Compound  Space group  Theory  Single-crystal elastic constant C44 [GPa]  Polycrystalline Poisson's ratio ν (Hill average)  Vickers hardness HV from an empirical formula [GPa]  Longitudinal sound speed in the polycrystalline material [km/s]  Transverse sound velocity vt of the polycrystalline aggregate [km/s]  Debye characteristic temperature from elastic data [K]
Al2BSb3  I-4m2, #119  PET-OMAD-S (machine-learned potential)  38.38  0.280  4.785  4.675  2.583  292.8